Computed values

wurtzite Al0.75Sc0.25N with Hf on 8.33% of the cation sites and C on 8.33% of the anion sites, fully relaxed, single Al32Sc12Hf4C4N44 SQS by r2SCAN (remark: not checked against measurements) → a 3.294 Å, unit-cell edge c 4.970 Å
Sn_Hf defect in a free-standing 1T-HfSe2 monolayer by HSE06 (remark: such sites, shapes and spins missed their lab check) → spin magnetic moment per supercell, charge state -2 0.0 Bohr magnetons, d_NN(Sn–Se), q = -2 2.84 Å, Bader charge on Sn (q = -2) 1.05 e
amorphous indium gallium zinc oxide with an atomic ratio of In:Ga:Zn = 10:1:1, O atom (bonded to 2 In and 1 Ga; to 2 In, 1 Ga and 1 Zn without the defect; 3.07 Å from the defect) at an O vacancy holding one H (charge +1; as H on metal; the missing O was bonded to 3 In; nearest metals In at 2.1 Å, In at 2.3 Å, In at 2.4 Å, In at 2.9 Å and Zn at 3.2 Å) by r2SCAN (remark: such values missed their lab check; a learned potential made the glass) → ¹⁷O NMR quadrupolar coupling parameter C_Q 4.34 MHz, electric-field-gradient (EFG) asymmetry η 0.86
monoclinic arsenic triselenide (C2/m), Hf-for-As substitution, 4i site, CN = 6 (Se), d_avg = 2.68 Å, optimal growth limit for incorporation, with μ_Hf − μ_Hf(elemental) = -4.22 eV and μ_As − μ_As(elemental) = 0 eV by r2SCAN+rVV10 with HSE06 band edges (remark: not checked against measurements) → formation energy at the VBM for charge state +1 -0.15 eV, formation energy at the VBM for charge state -1 1.44 eV, E_form (E_F at midgap) 0.38 eV
amorphous InGaZnO4 (cooled at 270 K/ps), Zn atom (bonded to 4 O; 2.97 Å from the defect) at an O vacancy holding one H (charge -1; as H on metal; the missing O was bonded to 1 In and 2 Ga; nearest metals Ga at 1.7 Å, Ga at 1.8 Å, In at 2.5 Å, Ga at 3.4 Å and Zn at 3.4 Å) by r2SCAN (remark: such values missed their lab check; a learned potential made the glass; metals trap two of the electrons, and in HSE06 such forms are almost never as stable as charge +1; includes a lasting rearrangement of the glass) → ⁶⁷Zn quadrupole coupling constant (C_Q) 24.9 MHz, electric-field-gradient (EFG) asymmetry η 0.72
free-standing Hf0.5Zr0.5O2 slab (parent phase: polar orthorhombic Pca21, orientation: (100), cation layers: 6), polar axis c, Hf and Zr in alternate planes, 1×2 cell, bare, doped with 2 Gd for Hf and 1 O vacancy per 51 Å² cell, dopants in the second cation layer at the face with the lower vacuum level before doping by r2SCAN+rVV10 (remark: not checked against measurements; the doped film is only metastable; the k-mesh can miss a band edge; 4f levels left out) → ionisation energy (face with the higher vacuum level before doping) 7.58 eV, ionisation energy (face with the lower vacuum level before doping) 7.00 eV, electron affinity (face with the higher vacuum level before doping) 3.91 eV, electron affinity (face with the lower vacuum level before doping) 3.33 eV, calculated band gap E_g (counting any surface states) 3.7 eV
wurtzite-type AlN with beryllium substituted on 16.7% and zirconium on 16.7% of the cation sites, stress-free, Al32Be8Zr8N48 SQS supercell, one configuration, monodomain by r2SCAN+rVV10 (remark: not checked against measurements) → e33 2.34 C m⁻², e31 -0.42 C m⁻², e15 -0.15 C m⁻², effective thin-film piezoelectric coefficient e31,f -1.54 C m⁻²
hydroxylated rutile SnO2(110), with 4.7 terminal OH and 4.7 bridging OH per nm², reaction O-InMe2* + H2O → O-InMe(OH)* + CH4 (co-reactant's ligand exchange; following O-H* + InMe3 → O-InMe2* + CH4; the grafted In is bonded to one O and one OH of the surface), 1.29 nm² cell by RPBE//r2SCAN+rVV10 (remark: r2SCAN+rVV10 missed its lab check on barriers; a lower path may exist; sensitive to the slab's thickness) → barrier height referenced to the adsorbed state 1.23 eV, ΔE‡ measured from the infinitely separated reactants 0.92 eV, activation energy of the reverse reaction starting from the adsorbed products 1.75 eV